Computed values

formula & system & functional & remark & piezoelectric constant e33 [C/m²] & piezoelectric constant e31 [C/m²] & piezoelectric constant e15 [C/m²] & piezoelectric constant e31,f of a clamped film [C/m²] \\
\hline
wurtzite-type Al$_{0.67}$Sc$_{0.33}$N with gallium substituted on 8.33% of the cation sites & (0001) film, ε$_{xx}$ = ε$_{yy}$ = +3%, single SQS cell (Al$_{28}$Sc$_{16}$Ga$_4$N$_{48}$), single ferroelectric domain & DFT (r2SCAN) & not checked against measurements & 3.48 & -0.63 & -0.06 & -3.53 \\